DFT results

VWPd₄ intermetallic (P4/mmm, tetragonal), (1 1 0) surface plane, film thickness 5.8 Å | PBEsol | surface energy σ 2.39 J/m^2
Ba₂In₂O₅ (barium indium oxide) (C2/m, monoclinic), (0 0 1) surface plane, film thickness 17.8 Å | HISS (remark: doubtful: it includes the strain energy of another functional's geometry) | surface energy σ 1.12 J/m^2
Fe₄Ge (iron germanide) (I4/m, tetragonal), (1 1 0) surface plane, film thickness 4.4 Å | HSE06 (remark: doubtful: it includes the strain energy of another functional's geometry) | surface energy σ 2.39 J/m^2
CuZnAs (F-43m), (110) surface, 8.1 Å film | r2SCAN+rVV10 | surface energy σ 0.99 J/m^2
Ir₅Pd intermetallic (P3̄m1, trigonal), (101̄0) surface plane, film thickness 4.7 Å | PBEsol | surface energy σ 3.03 J/m^2
TiTaFeCo intermetallic (F4̄3m, cubic), (1 1 0) surface plane, film thickness 6.3 Å | PBEsol | surface energy σ 2.35 J/m^2
BaZnSe₂ (barium zinc selenide) (Pnma, orthorhombic), (0 0 1) surface plane, film thickness 15.2 Å | PBEsol | surface energy σ 0.53 J/m^2
Rh₂CoSe₆ (rhodium cobalt selenide) (C2/m, monoclinic), (1 1 0) surface plane, film thickness 10.7 Å | HSE06 (remark: doubtful: it includes the strain energy of another functional's geometry) | surface energy σ 1.20 J/m^2